Calculated properties

Q: What does r2SCAN meta-GGA give for orthorhombic HfZr2Bi3 (Cmcm)?
A: The formation energy is -0.4 eV/atom.

Task: estimate the r2SCAN meta-GGA result for NaScRh2 (Fm-3m).
Answer: formation energy -0.3 eV/atom

Task: estimate the r2SCAN+rVV10 result for monoclinic Cd2Zn2Te3Se (C2).
Answer: formation energy -0.6 eV/atom

Task: estimate the r2SCAN+rVV10 result for monoclinic HfMo2O8 (C2/m).
Answer: formation energy -2.6 eV/atom

Task: estimate the r2SCAN meta-GGA result for tetragonal Dy5P4S (I4/m).
Answer: formation energy -2.0 eV/atom

Task: estimate the r2SCAN meta-GGA result for hexagonal YAuSi (P63/mmc).
Answer: formation energy -0.9 eV/atom

Task: estimate the r2SCAN meta-GGA result for tetragonal Sc2OsPb (P4/mmm).
Answer: formation energy -0.5 eV/atom

Q: What does r2SCAN meta-GGA give for monoclinic HfTi2O6 (C2/m)?
A: The formation energy is -3.4 eV/atom.